First-principles data

We ran RPBE on r2SCAN+rVV10 geometries on a shorted capacitor of polar (Pca21) ZrO2 (111) between Ru(0001) electrodes (6 cation planes thick, hcp Ru strained to fit the film, abrupt single-domain model, polarization counted from cubic fluorite, with 1/2 N added for each outermost cation at its top interface, polarized away from the top interface) (remark: not checked against measurements; includes any change in the interface's reconstruction) and found that its excess-N formation energy E_f relative to the stoichiometric interface (μN from N2 at 0 K, uncorrected) is 0.09 eV per N added.
We ran PBEsol on r2SCAN+rVV10 geometries on a short-circuited Pt(111)/wurtzite AlN(0001)/Pt(111) capacitor (8 cation planes thick, fcc Pt strained to fit the film, abrupt single-domain model, with 2/3 N added for each outermost cation at its top interface, polarized away from the top interface) (remark: not checked against measurements; an electrode reconstructed; an electrode reconstructed in the reference capacitor; includes any change in the interface's reconstruction) and found that its excess-N formation energy E_f relative to the stoichiometric interface (μN from N2 at 0 K, uncorrected) is 1.69 eV per N added.